First-principles data

Task: estimate the optB88-vdW//rev-vdW-DF2 result for SiCl4 adsorbed on Si-terminated NiSi2(111) precovered with 7.8 CO per nm² (1.15 nm² cell) (remark: the same calculation in rev-vdW-DF2 missed its lab check on clean surfaces; an adsorbed state may be short-lived; the layer has a lower arrangement that the search missed; the layer is metastable).
Answer: adsorption energy, with more negative values meaning stronger binding -0.67 eV and adsorption energy relative to that on the clean surface (positive = destabilized) -0.15 eV

Task: estimate the RPBE//rev-vdW-DF2 result for CH4 adsorbed on Cl-precovered (3.9 nm⁻²) Si-terminated NbSi2(10-12) (1.53 nm² surface supercell) (remark: the same calculation in rev-vdW-DF2 missed its lab check on clean surfaces).
Answer: adsorption energy, with more negative values meaning stronger binding 0.07 eV and adsorption energy relative to that on the clean surface (positive = destabilized) 0.02 eV

Q: What does HSE06-D3//r2SCAN+rVV10 give for Hf(NEtMe)4 adsorbed on hydroxylated monoclinic HfO2(-111), with 2.3 terminal OH, 2.3 bridging OH and 2.3 H2O per nm² (non-dissociative adsorption, θ = 0.76 nm⁻²) (remark: not checked against measurements; at best metastable, as a reacted form is lower in r2SCAN+rVV10; a bond of the surface opens)?
A: The Ead (negative values indicate attraction to the surface) is -1.54 eV.

Q: What does vdW-DF2 give for O3/c(2×2)-Cl/Cu(100), θ(Cl) = 0.5 ML in fourfold hollow sites (non-dissociative adsorption, θ = 0.99 nm⁻²) (remark: not checked against measurements; at best metastable, as a reacted form is lower in r2SCAN+rVV10; a bond of the surface opens)?
A: The Ead (negative values indicate attraction to the surface) is -0.88 eV.

Q: What does ωB97M-V//r2SCAN+rVV10 give for Ta(NMe2)5 adsorbed on hydroxylated hexagonal La2O3(0001), with 10.0 OH per nm² (non-dissociative adsorption, θ = 0.83 nm⁻²) (remark: not checked against measurements; one of several forms of this termination; the surface is metastable, as it has a lower form; a bond of the surface opens)?
A: The Ead (negative values indicate attraction to the surface) is -1.37 eV.

Task: estimate the RPBE-D3//r2SCAN+rVV10 result for GeH4/GaN(0001) with OH and H2O on the top-layer Ga atoms in a 3:1 ratio (non-dissociative adsorption, θ = 0.95 nm⁻²) (remark: not checked against measurements; the slab has an unscreened polarization field; the surface is metastable, as it has a lower form).
Answer: Ead (negative values indicate attraction to the surface) -0.20 eV

Task: estimate the optB88-vdW//rev-vdW-DF2 result for HI adsorbed on Mo(110) precovered with 2.9 (CH3)3CN per nm² (1.75 nm² cell) (remark: the same calculation in rev-vdW-DF2 missed its lab check on clean surfaces).
Answer: adsorption energy, with more negative values meaning stronger binding -0.64 eV

Q: What does RPBE//rev-vdW-DF2 give for CH3 adsorbed on Si-terminated IrSi(011) (axes b < a < c) precovered with 12.7 Si per nm² (1.57 nm² cell) (remark: the same calculation in rev-vdW-DF2 missed its lab check on clean surfaces)?
A: The adsorption energy, with more negative values meaning stronger binding is -2.42 eV and the adsorption energy relative to that on the clean surface (positive = destabilized) is -0.12 eV.